First-principles data

Compound & Space group & Method & Remark & Top optical phonon [cm⁻¹] \\
\hline
MnFe2Co2 & Fmm2, #42 & MEAM (force field) & without LO-TO splitting & 296 \\